EuNiCu$_2$ (space group R3m, no. 160) was studied in HSE06 hybrid DFT, where its net magnetic moment μ equals 1.77 μB per atom.
Within PBEsol+DMFT, V$_2$InN (space group P6$_3$/mmc, no. 194) (fixed Ti$_2$InN cell) is found to have a calculated VBM–CBM gap of 0.00 eV.
Within PET-OMat-S (machine-learned potential), KAuH$_3$ (space group I4/mmm, no. 139) is found to have an E$_{form}$ of -0.21 eV/atom.
Within DFT (PBEsol), KNiO6I (space group P312) (-1.2% uniaxial strain along [0001]) (remark: doubtful) is found to have an effective mass of electrons of 3.31 m0.
Within DFT (PBEsol), Au3VSSe3 (space group R3m) is found to have a C$_{13}$ of 29.30 GPa, a C$_{33}$ of 59.69 GPa, a C$_{44}$ of 19.35 GPa, a ν$_{VRH}$ of 0.308, a longitudinal sound velocity v$_l$ (polycrystalline) of 2.842 km/s and a shear sound speed (polycrystalline) of 1.497 km/s.
CuBSSe (space group Cc, no. 9) (pressurized to 12 GPa) was studied in DFT (PBEsol), where its effective mass of electrons equals 0.41 m0.
Within SevenNet-0 (machine-learned potential), NaScSSe (space group R3m, no. 160) is found to have a lowest optical phonon frequency at Γ (imaginary shown as negative) of 112.6 cm-1.
Ru$_7$Rh (space group P$\bar{6}$m2, no. 187) was studied in DFT-LDA, where its electronic DOS in a window of about ±0.2 eV centered on the Fermi energy equals 0.831 states/eV per atom.